DFT results

When CaCu4Sc2Si4 (Immm, no. 71) is calculated with r2SCAN, the density is 4.80 g/cm³, the energy above competing phases is 6 meV/atom, the cohesive energy is 4.61 eV/atom and the states at Fermi level is 0.28 per eV per atom.

When O7Si2Tl6 (P-3, no. 147) is calculated with r2SCAN+rVV10, the density is 7.43 g/cm³, the energy above competing phases is -56 meV/atom and the cohesive energy is 4.63 eV/atom.

We ran r2SCAN+rVV10 on Pd3S4 (R-3m, no. 166) and found that its density is 6.13 g/cm³, its energy above competing phases is 191 meV/atom, its cohesive energy is 3.89 eV/atom and its states at Fermi level is 0.34 per eV per atom.

When GePb4Te5 (R-3m, no. 166) is calculated with optB86b-vdW, the density is 7.79 g/cm³ and the energy above competing phases is 16 meV/atom.

We ran r2SCAN+rVV10 on F12H12HfO4Pt (P-1, no. 2) and found that its density is 3.86 g/cm³, its energy above competing phases is 36 meV/atom and its cohesive energy is 3.95 eV/atom.

When PtCuGe24Si32P6 (P1) is calculated with r2SCAN, the density is 3.86 g/cm³, the energy above competing phases is 85 meV/atom and the cohesive energy is 4.24 eV/atom.

When NiP4Si3 (I-42m, no. 121) is calculated with r2SCAN, the density is 3.20 g/cm³, the energy above competing phases is -14 meV/atom and the cohesive energy is 4.32 eV/atom.

We ran r2SCAN on hexagonal TeZn (P6_3mc, no. 186) and found that its density is 5.61 g/cm³, its energy above competing phases is 6 meV/atom and its cohesive energy is 2.43 eV/atom. Experimentally, TeZn (F-43m) has a cohesive energy of 2.28 eV per atom (heats of formation). Experimentally, TeZn (cubic, F-43m) has a density of 5.636 g/cm³ (single crystal, 298 K).